{"compound": "Fe4Ir", "space_group": "I4/m, no. 87", "method": "r2SCAN meta-GGA", "elastic shear modulus [GPa]": 87, "modulus of elasticity in tension [GPa]": 229}
{"compound": "TaRhP", "space_group": "Pnma, no. 62", "method": "r2SCAN+rVV10", "elastic shear modulus [GPa]": 87, "modulus of elasticity in tension [GPa]": 235}
{"compound": "Ti3Ni4Zn", "space_group": "R-3m, no. 166", "method": "r2SCAN meta-GGA", "elastic shear modulus [GPa]": 55, "modulus of elasticity in tension [GPa]": 148}
{"compound": "GaTiTaO6", "space_group": "P42nm, no. 102", "method": "r2SCAN+rVV10", "elastic shear modulus [GPa]": 116, "modulus of elasticity in tension [GPa]": 299}
{"compound": "Ti2NbC2", "space_group": "C2/c, no. 15", "method": "r2SCAN meta-GGA", "elastic shear modulus [GPa]": 129, "modulus of elasticity in tension [GPa]": 317}
{"compound": "Ca2Cu4GaSi3", "space_group": "P4mm, no. 99", "method": "r2SCAN meta-GGA", "elastic shear modulus [GPa]": 50, "modulus of elasticity in tension [GPa]": 128}
{"compound": "Zr2TiO6", "space_group": "Pbcn, no. 60", "method": "r2SCAN+rVV10", "elastic shear modulus [GPa]": 85, "modulus of elasticity in tension [GPa]": 222}
{"compound": "Pt7Cd", "space_group": "Fm-3m, no. 225", "method": "r2SCAN meta-GGA", "elastic shear modulus [GPa]": 61, "modulus of elasticity in tension [GPa]": 168}
{"compound": "LuSiB", "space_group": "P-6m2, no. 187", "method": "GGA-PBEsol", "elastic shear modulus [GPa]": 118, "modulus of elasticity in tension [GPa]": 279}
{"compound": "W5Se2", "space_group": "I4/mmm, no. 139", "method": "r2SCAN+rVV10", "elastic shear modulus [GPa]": 45, "modulus of elasticity in tension [GPa]": 119}
{"compound": "MgPdZn2", "space_group": "I4/mmm, no. 139", "method": "r2SCAN meta-GGA", "elastic shear modulus [GPa]": 44, "modulus of elasticity in tension [GPa]": 115}
{"compound": "BaSrNiWO6", "space_group": "P4/nmm, no. 129", "method": "r2SCAN+U", "elastic shear modulus [GPa]": 80, "modulus of elasticity in tension [GPa]": 203}
{"compound": "Ge2Te3", "space_group": "R-3, no. 148", "method": "r2SCAN+rVV10", "elastic shear modulus [GPa]": 11, "modulus of elasticity in tension [GPa]": 27}
{"compound": "Ca2PtSi", "space_group": "P21/m", "method": "r2SCAN meta-GGA", "elastic shear modulus [GPa]": 19, "modulus of elasticity in tension [GPa]": 52}
{"compound": "Ca4PtGa3", "space_group": "Pmm2, no. 25", "method": "r2SCAN meta-GGA", "elastic shear modulus [GPa]": 22, "modulus of elasticity in tension [GPa]": 57}
{"compound": "beta′-molybdenum(VI) oxide", "space_group": "P21/c, no. 14", "method": "r2SCAN+U", "elastic shear modulus [GPa]": 42, "modulus of elasticity in tension [GPa]": 89}